The Si_Al–Ca_Al complex in α-aluminium oxide (space group R-3c) (q = +2, S = 1, approximate C1 symmetry) was studied in DD-PBE0 on HSE06 geometries, where its total spin population on the Al atoms equals -0.04 electrons, its total spin population on the Ca atoms equals 0.03 electrons, its total spin population on the O atoms equals 2.01 electrons and its total spin population on the Si atoms equals 0.00 electrons.
Within DD-PBE0 on HSE06 geometries, the Hf_Al–C_N complex in aluminium nitride (AlN) (spin-1/2 defect with charge +1 in a roughly C_3v configuration) is found to have a total spin population on the Al atoms of 0.03 electrons, a total spin population on the C atoms of 0.65 electrons, a total spin population on the Hf atoms of 0.13 electrons and a total spin population on the N atoms of 0.19 electrons.